We ran optB88-vdW//rev-vdW-DF2 on C2H2 on CH-precovered Ir(111) (7.8 CH/nm²) (slab cell with a surface area of 1.03 nm²) (remark: the same calculation in rev-vdW-DF2 missed its lab check on clean surfaces) and found that its adsorption energy ΔE_ads (exothermic negative) is -2.10 eV and its adsorption energy difference from the bare surface (positive if weaker) is 0.79 eV.
When tetragonal SrRh2Ge2 in I4/mmm (at the r2SCAN equilibrium geometry) is calculated with r²SCAN + Boltzmann transport with a constant mean free path (remark: this method missed its lab check; the mean Hall coefficient's sign depends on the scattering that is assumed; the bands' parts of the mean Hall coefficient nearly cancel, so unequal scattering could change even its sign), the ordinary RH (B ∥ a, B → 0, 295 K) is 2.95 ×10⁻¹⁰ m³/C, the ordinary Hall coefficient R0 in the low-field limit (T = 295 K, H ∥ c, negative for electrons) is -10.0 ×10⁻¹⁰ m³/C and the 295 K ordinary Hall coeff. (low field, avg. over directions, − for electrons, + for holes) is -1.38 ×10⁻¹⁰ m³/C.
We ran r²SCAN with HSE06 band edges on a La atom occupying a Ge lattice site in tetragonal ordered Ge0.25Si0.75 in P-4m2 (ordered phase of the alloy, optimal growth conditions for incorporation, chemical potentials of -2.26 eV (La) and 0 eV (Ge) relative to their elemental references) (remark: not converged with the cell's size; not checked against measurements) and found that its ΔEf(q = +1) with the Fermi energy at the VBM is 4.23 eV, its ΔEf(q = 0) with the Fermi energy at the VBM is 4.71 eV, its ΔEf(q = -1) with the Fermi energy at the VBM is 5.20 eV and its defect formation energy at mid-gap is 4.69 eV.
When a W atom occupying a Si lattice site in orthorhombic titanium disilicide in Fddd is calculated with RPBE on r²SCAN geometries (remark: not checked against measurements), the defect formation energy of dissolved W, chemical potentials fixed by bulk W and bulk Si is 1.91 eV.
When the initial uptake of MoCl5 after the inhibitor aniline (100 Pa; a full layer wherever it stays) on native copper oxide, modeled as Cu2O(100) with 5.6 bridging OH groups per nm², versus amorphous SiO2 with 4.1 OH groups per nm² (10 Pa precursor partial pressure) is calculated with transition-state theory on HSE06-D3(BJ)//r²SCAN+rVV10 (no better than guessing on published processes) (remark: r2SCAN+rVV10 missed its lab check on sticking probabilities; first steps on ideal surfaces, not a film's selectivity; one patch of a glass that a learned potential made; the slab has a lower form; this approach missed its lab check on selectivity; uptake on SiO2 may be too low; uptake on oxidised Cu is rough), the log₁₀ of the uptake selectivity ratio, oxidized Cu over SiO2, at 250 °C is -18.3, the log₁₀ of the uptake selectivity ratio, oxidized Cu over SiO2, at 400 °C is -14.3 and the log₁₀ of the uptake selectivity ratio, oxidized Cu over SiO2, at 550 °C is -11.6.
We ran PBEsol on an isolated Cu adatom on Mo(110) whose top layer contains Bi at a fraction of 1/4 (remark: the same calculation in r2SCAN+rVV10 missed its lab check on metal adatoms; the added element's arrangement is assumed) and found that its atomic adsorption energy with respect to the isolated atom (negative means binding) is -3.262 eV.
We ran transition-state theory on rev-vdW-DF2//r²SCAN+rVV10 on the reaction O-H* + Hf(OiPr)4 → O-Hf(OiPr)3* + iPrOH (Hf(OiPr)4 = tetraisopropoxohafnium) on Cu2O(100) with 5.6 bridging OH/nm² (model of native copper oxide) (A = 1.43 nm², P = 10 Pa) (remark: not checked against measurements) and found that its Arrhenius activation energy for desorption of the gaseous product at 250 °C is 0.52 eV and its common logarithm of k_des in s⁻¹ for the volatile product at 250 °C is 13.0.
We ran r²SCAN on interstitial B at the Σ7 (321)[-111] symmetric tilt grain boundary in bcc W (uniaxial tensile strain along the GB normal at 0 K with fixed transverse dimensions, one boron atom per 0.38 nm² of GB, bicrystal of 60 sites, 5.5 Å wide at its narrowest, 13 Å between GBs) (remark: not checked against measurements) and found that its relative change in theoretical tensile strength from the clean GB is 16.1 %.